First-principles data

Task: estimate the r2SCAN meta-GGA result for an undercoordinated Si atom with three Si neighbours near the interface of a HfO₂/SiO₂ stack on Si(001) (0.6 Å into the Si from interface 4, the lower (001) face of Si against SiO2, total charge 0, reaction: Si• + NH3 → Si-NH2 + H) (remark: one path at one site in one model; the released atom ends up bonded, not free; the bonds that change differ from those named; not checked against measurements).
Answer: forward activation energy 1.34 eV

Q: What does HSE06 hybrid DFT give for a silicon dangling bond back-bonded to three silicon atoms near the interface of Al₂O₃ with Si(001) (0.9 Å into the Si from interface 1, the upper (001) face of Si against Al2O3, total charge 0, reaction: Si-H + HF → Si-F + H2) (remark: one path at one site in one model; the bonds that change differ from those named; not checked against measurements)?
A: The forward activation energy is 1.88 eV, the ETS − EFS is 1.87 eV and the total-energy change from initial to final state is 0.01 eV.

Task: estimate the r2SCAN meta-GGA result for an O vacancy near the interface of amorphous HfO2 on amorphous SiO2 (0.8 Å into the amorphous SiO2 from interface 1, total charge +2, reaction: H in the O vacancy + H on a nearby anion → the vacancy + H2) (remark: one path at one site in one model; an end point may not be fully relaxed; may include a change elsewhere in the stack; more than one step, with one saddle converged; the path dips below its start; the reactants have a lower arrangement; not checked against measurements).
Answer: forward activation energy 0.29 eV

Task: estimate the HSE06 hybrid DFT result for an As dangling bond (backed by one Al, one Ga and one In) near the interface of Al2O3 on As-terminated In0.5Ga0.5As(001) (1.0 Å into the In0.5Ga0.5As from interface 2, the lower As-terminated (001) face of In0.5Ga0.5As against Al2O3, total charge +1, reaction: As-H + H in a bond of the channel → bare As + H2) (remark: one path at one site in one model; the bonds that change differ from those named; more than one step, with one saddle converged; a lower spin state wasn't relaxed; not checked against measurements).
Answer: forward activation energy 2.23 eV and ETS − EFS 0.90 eV

Task: estimate the r2SCAN meta-GGA result for Si dangling bond (Ge, O, Si back bonds) near the interface in HfO₂/SiO₂/Si₀.₇₅Ge₀.₂₅(001) strained to match Si (0.6 Å into the Si0.75Ge0.25 from interface 1, the upper (001) face of Si0.75Ge0.25 against SiO2, total charge 0, reaction: Si-H → bare Si + H on a nearby anion) (remark: one path at one site in one model; the same calculation in HSE06 missed its lab check).
Answer: forward activation energy 3.36 eV

Task: estimate the r²SCAN+rVV10 result for a Si dangling bond back-bonded to three O atoms near the interface of SiO₂ on Si₀.₅Ge₀.₅(001) strained to Si (3.6 Å into the amorphous SiO2 from interface 2, total charge 0, reaction: Si• + HCl → Si-Cl + H) (remark: one path at one site in one model; an end point may not be fully relaxed; not checked against measurements).
Answer: forward activation energy 0.37 eV, ETS − EFS 0.74 eV and total-energy change from initial to final state -0.37 eV

Task: estimate the HSE06 hybrid DFT result for defect-free O site near the all-amorphous interface of SiO₂ on InGaZnO₄, atomistic model 2 (5.7 Å into the amorphous SiO2 from interface 1, total charge +1, reaction: O-H → H on another O, sought towards the channel's middle) (remark: one path at one site in one model; may include a change elsewhere in the stack; not checked against measurements).
Answer: forward activation energy 1.03 eV, ETS − EFS 1.20 eV and total-energy change from initial to final state -0.17 eV

Q: What does RPBE give for a regular Si-Ge bond near the interface of SiO2 on Ge(001) (0.2 Å into the amorphous SiO2 from interface 2, total charge 0, reaction: Si-Ge + H2 → Si-H + H-Ge) (remark: one path at one site in one model; the reactants have a lower arrangement; not checked against measurements)?
A: The forward activation energy is 2.04 eV and the total-energy change from initial to final state is 0.99 eV.